Computed values

Crystal  Space group  Theory  Isotropic aggregate VS [km/s]  Elastic Debye temperature θD [K]
Ca₄Al₃GaAs₄O₄  Cm  MACE-MPA-0+D3(BJ) (machine-learned potential)  3.210  404.1